[PET-OMat-S (machine-learned potential)] BaPbTe2 (space group R-3m) (remark: without LO-TO splitting): highest Γ-point phonon frequency = 99 cm^-1